Crystal & Space group & Method & Result \\
\hline
ScCu4Se4 & I-42m, tetragonal & r2SCAN meta-GGA & Fermi-level DOS projected onto Cu 3d orbitals (per eV per Cu atom) 0.52; Fermi-level DOS projected onto Sc 3d orbitals (per eV per Sc atom) 0.39; Fermi-level DOS projected onto Se 4p orbitals (per eV per Se atom) 0.56 \\
SnPdSr2 & Amm2, orthorhombic & r2SCAN meta-GGA & Fermi-level DOS projected onto Sr 4d orbitals (per eV per Sr atom) 0.51; Fermi-level DOS projected onto Pd 4d orbitals (per eV per Pd atom) 0.22; Fermi-level DOS projected onto Sn 5s orbitals (per eV per Sn atom) 0.011; Fermi-level DOS projected onto Sn 5p orbitals (per eV per Sn atom) 0.74 \\
WNi4Pd3 & I4/mmm & r2SCAN meta-GGA & Fermi-level DOS projected onto W 5d orbitals (per eV per W atom) 0.89; Fermi-level DOS projected onto Ni 3d orbitals (per eV per Ni atom) 0.59; Fermi-level DOS projected onto Pd 4d orbitals (per eV per Pd atom) 0.48 \\
Y4GaSnO & Cmcm & r2SCAN meta-GGA & Fermi-level DOS projected onto Y 4d orbitals (per eV per Y atom) 0.95; Fermi-level DOS projected onto Ga 4s orbitals (per eV per Ga atom) 0.011; Fermi-level DOS projected onto Ga 4p orbitals (per eV per Ga atom) 0.19; Fermi-level DOS projected onto Sn 5s orbitals (per eV per Sn atom) 0.006; Fermi-level DOS projected onto Sn 5p orbitals (per eV per Sn atom) 0.088; Fermi-level DOS projected onto O 2p orbitals (per eV per O atom) 0.045 \\
AlRu2La2 & Cmce, orthorhombic & r2SCAN meta-GGA & Fermi-level DOS projected onto La 5d orbitals (per eV per La atom) 0.56; Fermi-level DOS projected onto La 4f orbitals (per eV per La atom) 0.045; Fermi-level DOS projected onto Ru 4d orbitals (per eV per Ru atom) 0.46; Fermi-level DOS projected onto Al 3p orbitals (per eV per Al atom) 0.27 \\
SnGaCu2Te4 & I-42m, tetragonal & r2SCAN+rVV10 & Fermi-level DOS projected onto Cu 3d orbitals (per eV per Cu atom) 0.11; Fermi-level DOS projected onto Ga 4s orbitals (per eV per Ga atom) 0.020; Fermi-level DOS projected onto Ga 4p orbitals (per eV per Ga atom) 0.10; Fermi-level DOS projected onto Sn 5s orbitals (per eV per Sn atom) 0.47; Fermi-level DOS projected onto Sn 5p orbitals (per eV per Sn atom) 0.11; Fermi-level DOS projected onto Te 5s orbitals (per eV per Te atom) 0.019 \\
PtRh3Ge4 & Pm, monoclinic & r2SCAN meta-GGA & Fermi-level DOS projected onto Rh 4d orbitals (per eV per Rh atom) 0.33; Fermi-level DOS projected onto Pt 5d orbitals (per eV per Pt atom) 0.13; Fermi-level DOS projected onto Ge 4s orbitals (per eV per Ge atom) 0.028; Fermi-level DOS projected onto Ge 4p orbitals (per eV per Ge atom) 0.21 \\
Rh3HfSi2 & C2/m, monoclinic & r2SCAN meta-GGA & Fermi-level DOS projected onto Hf 5d orbitals (per eV per Hf atom) 0.68; Fermi-level DOS projected onto Rh 4d orbitals (per eV per Rh atom) 0.44; Fermi-level DOS projected onto Si 3p orbitals (per eV per Si atom) 0.27 \\
NiRhCm2O6 & P21/c, monoclinic & r2SCAN+U & Fermi-level DOS projected onto Ni 3d orbitals (per eV per Ni atom) 0.075; Fermi-level DOS projected onto Rh 4d orbitals (per eV per Rh atom) 1.95; Cm 6d partial density of states at the Fermi level per eV per Cm atom 0.056; Cm 5f partial density of states at the Fermi level per eV per Cm atom 0.28; Fermi-level DOS projected onto O 2p orbitals (per eV per O atom) 0.30 \\
CrW4V & P4/mmm, tetragonal & r2SCAN meta-GGA & Fermi-level DOS projected onto V 3d orbitals (per eV per V atom) 0.38; Fermi-level DOS projected onto W 5d orbitals (per eV per W atom) 0.29; Fermi-level DOS projected onto Cr 3d orbitals (per eV per Cr atom) 0.49 \\
Ga2ZnPd4Ca & R-3m, rhombohedral & r2SCAN meta-GGA & Fermi-level DOS projected onto Ca 3d orbitals (per eV per Ca atom) 0.32; Fermi-level DOS projected onto Pd 4d orbitals (per eV per Pd atom) 0.20; Fermi-level DOS projected onto Zn 3d orbitals (per eV per Zn atom) 0.009; Fermi-level DOS projected onto Ga 4s orbitals (per eV per Ga atom) 0.074; Fermi-level DOS projected onto Ga 4p orbitals (per eV per Ga atom) 0.46 \\
SnAgAu2 & Fm-3m, cubic & r2SCAN meta-GGA & Fermi-level DOS projected onto Au 5d orbitals (per eV per Au atom) 0.050; Fermi-level DOS projected onto Ag 4d orbitals (per eV per Ag atom) 0.033; Fermi-level DOS projected onto Sn 5s orbitals (per eV per Sn atom) 0.090; Fermi-level DOS projected onto Sn 5p orbitals (per eV per Sn atom) 0.30 \\
CaPtBi & F-43m & r2SCAN+rVV10 & Fermi-level DOS projected onto Ca 3d orbitals (per eV per Ca atom) 0.40; Fermi-level DOS projected onto Pt 5d orbitals (per eV per Pt atom) 0.45; Fermi-level DOS projected onto Bi 6s orbitals (per eV per Bi atom) 0.014; Fermi-level DOS projected onto Bi 6p orbitals (per eV per Bi atom) 0.87 \\
Ga2Ti6N & P4/mmm, tetragonal & r2SCAN meta-GGA & Fermi-level DOS projected onto Ti 3d orbitals (per eV per Ti atom) 1.05; Fermi-level DOS projected onto Ga 4s orbitals (per eV per Ga atom) 0.011; Fermi-level DOS projected onto Ga 4p orbitals (per eV per Ga atom) 0.21; Fermi-level DOS projected onto N 2p orbitals (per eV per N atom) 0.078 \\
Al2GaCuLa & Imm2, orthorhombic & r2SCAN meta-GGA & Fermi-level DOS projected onto La 5d orbitals (per eV per La atom) 0.52; Fermi-level DOS projected onto La 4f orbitals (per eV per La atom) 0.060; Fermi-level DOS projected onto Cu 3d orbitals (per eV per Cu atom) 0.065; Fermi-level DOS projected onto Ga 4s orbitals (per eV per Ga atom) 0.030; Fermi-level DOS projected onto Ga 4p orbitals (per eV per Ga atom) 0.19; Fermi-level DOS projected onto Al 3p orbitals (per eV per Al atom) 0.19 \\
Bi3BaSb & P-1, triclinic & r2SCAN+rVV10 & Fermi-level DOS projected onto Ba 5d orbitals (per eV per Ba atom) 0.22; Fermi-level DOS projected onto Bi 6s orbitals (per eV per Bi atom) 0.031; Fermi-level DOS projected onto Bi 6p orbitals (per eV per Bi atom) 0.37; Fermi-level DOS projected onto Sb 5s orbitals (per eV per Sb atom) 0.027; Fermi-level DOS projected onto Sb 5p orbitals (per eV per Sb atom) 0.33 \\
NiCo4Sc5 & P4/mmm, tetragonal & r2SCAN meta-GGA & Fermi-level DOS projected onto Sc 3d orbitals (per eV per Sc atom) 0.31; Fermi-level DOS projected onto Co 3d orbitals (per eV per Co atom) 0.14; Fermi-level DOS projected onto Ni 3d orbitals (per eV per Ni atom) 0.27 \\
Au2AgPt & P4/mmm, tetragonal & r2SCAN meta-GGA & Fermi-level DOS projected onto Pt 5d orbitals (per eV per Pt atom) 0.56; Fermi-level DOS projected onto Ag 4d orbitals (per eV per Ag atom) 0.038; Fermi-level DOS projected onto Au 5d orbitals (per eV per Au atom) 0.14 \\
GdRh3B2 & P6/mmm & r2SCAN meta-GGA & Fermi-level DOS projected onto Gd 5d orbitals (per eV per Gd atom) 0.56; Fermi-level DOS projected onto Gd 4f orbitals (per eV per Gd atom) 0.043; Fermi-level DOS projected onto Rh 4d orbitals (per eV per Rh atom) 0.51; Fermi-level DOS projected onto B 2p orbitals (per eV per B atom) 0.29 \\
CaMgAgSn2 & I-4m2 & r2SCAN meta-GGA & Fermi-level DOS projected onto Ca 3d orbitals (per eV per Ca atom) 0.16; Fermi-level DOS projected onto Ag 4d orbitals (per eV per Ag atom) 0.047; Fermi-level DOS projected onto Sn 5s orbitals (per eV per Sn atom) 0.025; Fermi-level DOS projected onto Sn 5p orbitals (per eV per Sn atom) 0.34 \\
CuNiScY & F-43m, cubic & r2SCAN meta-GGA & Fermi-level DOS projected onto Y 4d orbitals (per eV per Y atom) 0.73; Fermi-level DOS projected onto Sc 3d orbitals (per eV per Sc atom) 0.76; Fermi-level DOS projected onto Ni 3d orbitals (per eV per Ni atom) 0.51; Fermi-level DOS projected onto Cu 3d orbitals (per eV per Cu atom) 0.12 \\
TaNbC2 & R-3m & r2SCAN meta-GGA & Fermi-level DOS projected onto Ta 5d orbitals (per eV per Ta atom) 0.37; Fermi-level DOS projected onto Nb 4d orbitals (per eV per Nb atom) 0.58; Fermi-level DOS projected onto C 2p orbitals (per eV per C atom) 0.15 \\
Ga5Ru4Co & P4/mmm, tetragonal & r2SCAN meta-GGA & Fermi-level DOS projected onto Co 3d orbitals (per eV per Co atom) 0.72; Fermi-level DOS projected onto Ru 4d orbitals (per eV per Ru atom) 1.55; Fermi-level DOS projected onto Ga 4s orbitals (per eV per Ga atom) 0.008; Fermi-level DOS projected onto Ga 4p orbitals (per eV per Ga atom) 0.13 \\
IrCo2ScB & P4/mmm, tetragonal & r2SCAN meta-GGA & Fermi-level DOS projected onto Sc 3d orbitals (per eV per Sc atom) 0.13; Fermi-level DOS projected onto Co 3d orbitals (per eV per Co atom) 0.48; Fermi-level DOS projected onto Ir 5d orbitals (per eV per Ir atom) 0.27; Fermi-level DOS projected onto B 2p orbitals (per eV per B atom) 0.088 \\